Calculated properties

- α-aluminum trifluoride, bismuth at the aluminum position: r²SCAN r_min(Bi–F), charge state q = +2 2.00 Å, off-center displacement of Bi (charge state +2) 0.01 Å, r_min(Bi–F), charge state q = 0 2.20 Å, off-center displacement of Bi (charge state 0) 0.04 Å, r_min(Bi–F), charge state q = -1 2.25 Å, off-center displacement of Bi (charge state -1) 0.15 Å